According to DFT (r2SCAN), an O atom (bonded to 1 In and 2 Ga; to 2 In and 1 Ga without the defect; 2.33 Å from the defect) at interstitial H (charge -1; as a hydroxyl; nearest metals Ga at 2.2 Å, In at 2.6 Å, Ga at 2.8 Å, Ga at 2.8 Å and Ga at 3.1 Å) in amorphous InGaO_x (In/Ga = 1/5) (remark: such values missed their lab check; a learned potential made the glass; metals trap two of the electrons, and in HSE06 such forms are almost never as stable as charge +1; includes a lasting rearrangement of the glass) has a ¹⁷O quadrupole coupling C_Q (eQV_zz/h) of 3.89 MHz and an electric-field-gradient (EFG) asymmetry η of 0.89.
At the HSE06 on r2SCAN geometries level, an O atom (bonded to 1 In and 2 Ga; to 1 In and 3 Ga without the defect; 3.15 Å from the defect) at interstitial H (charge +1; as a hydroxyl; nearest metals Zn at 2.4 Å, In at 2.6 Å, Zn at 2.8 Å, Ga at 3.2 Å and Ga at 3.4 Å) in amorphous indium gallium zinc oxide with an atomic ratio of In:Ga:Zn = 3:2:1 (remark: such values missed their lab check; a learned potential made the glass) shows a ¹⁷O quadrupole coupling C_Q (eQV_zz/h) of 4.17 MHz.